Simulation summary

Crystal & System & Method & Remark & Adsorption energy (negative if bound) [eV] \\
\hline
EtOH adsorbed on α-quartz SiO2(0001) with 9.7 geminal silanols per nm² & coverage 0.70 per nm², intact & RPA+rSE@PBEsol//r2SCAN+rVV10 & the same calculation in CCSD(T)-corrected RPA+rSE missed its lab check & -0.64 \\